## Pd8In2As (space group P4/mmm)
r²SCAN results
real permittivity ε′ at 633 nm: -12
imaginary part of the dielectric constant at a wavelength of 633 nm: 24

## K2NaSbF6 (space group P2_1/c, No. 14)
r²SCAN results
magnitude of the Na quadrupole coupling constant: 0.346 MHz
frequency of the uppermost Na NQR line: 0.176 MHz
antimony electric field gradient (Vzz): 0.96 ×10²¹ V/m²
antimony electric field gradient (EFG) asymmetry parameter: 0.79
magnitude of the Sb quadrupole coupling constant: 12.7 MHz
frequency of the uppermost Sb NQR line: 3.47 MHz

## Sr-Mg-In compound SrMg2In3 (space group Cmcm, No. 63)
r²SCAN results
Im ε_inter at ħω = 0.5 eV: 49
Im ε_inter at ħω = 0.75 eV: 42
Im ε_inter at ħω = 1 eV: 41
Im ε_inter at ħω = 1.25 eV: 48
Im ε_inter at ħω = 1.5 eV: 40
Im ε_inter at ħω = 2 eV: 28

## Pd8Sn2Te (palladium tin telluride) (space group I4/mmm, No. 139)
r²SCAN results
average Bader charge of Pd: -0.24 e
average Bader charge of Sn: 0.83 e
average Bader charge of Te: 0.27 e

## U-Rh-In compound U2Rh2In (space group P4/mbm, No. 127)
r²SCAN results
rigidity modulus: 37.5 GPa
tensile modulus: 102 GPa
Poisson coefficient: 0.36
ρ: 12.6 g/cm^3
bulk modulus: 117 GPa
universal anisotropy index A^U: 0.13

## YNiGa3Ge (yttrium nickel gallium germanide) (space group I4mm, No. 107)
r²SCAN results
optical reflectivity R at 450 nm: 57 %
optical reflectivity R at 550 nm: 61 %
optical reflectivity R at 633 nm: 59 %
optical reflectivity R at 650 nm: 59 %

## CsRbMoSeS2 (space group C2/m)
r2SCAN+rVV10 results
ΔE to next VB (same spin): 1.17 eV

## SrSnN2 (strontium tin nitride) (space group I-42d, No. 122)
r²SCAN results
electron occupation of the 5s subshell per tin atom: 1.0
VBM-referenced center of mass of the occupied Sn 5s partial DOS: -8.13 eV
electron occupation of the 5p subshell per tin atom: 1.2
VBM-referenced center of mass of the occupied Sn 5p partial DOS: -2.98 eV
electron occupation of the 2p subshell per nitrogen atom: 4.5
VBM-referenced center of mass of the occupied N 2p partial DOS: -1.85 eV

## Ti-Ta-Ru compound Ti4TaRu (space group C2/m, No. 12), 99Ru Mössbauer spectrum
r²SCAN results
chemical isomer shift of Ru relative to ruthenium metal: 0.17 mm/s
signed quadrupole coupling constant (QCC) of Ru: 0.43 mm/s
ruthenium electric field gradient (Vzz): 5.58 ×10²¹ V/m²
ruthenium electric field gradient (EFG) asymmetry parameter: 0.27

## CmFeC2 (space group Amm2, No. 38)
r²SCAN results
mean net atomic charge of curium from Bader analysis: 1.61 e
average Bader charge of Fe: 0.46 e
average Bader charge of C: -1.04 e

## Fr2PuBr6 (space group P-3m1)
HSE06 results
calculated Eg^dir: 2.17 eV

## SrScP (strontium scandium phosphide) (space group P4/nmm, No. 129)
r2SCAN+rVV10 results
strontium electric field gradient (Vzz): -4.26 ×10²¹ V/m²
strontium electric field gradient (EFG) asymmetry parameter: 0.00
magnitude of the Sr quadrupole coupling constant: 31.4 MHz
frequency of the uppermost Sr NQR line: 5.24 MHz
scandium electric field gradient (Vzz): 0.58 ×10²¹ V/m²
scandium electric field gradient (EFG) asymmetry parameter: 0.00